compound; space group; method; volumetric mass density [g cm⁻³]; ⟨dNN⟩ [Å]; a-axis lattice constant [Å]; lattice parameter c [Å]; average Zr-site bond length (14 nearest neighbors) [Å]
GaNiRu2Zr4; R-3m; DFT (r2SCAN); 8.229; 2.774; 4.630; 22.68; 3.024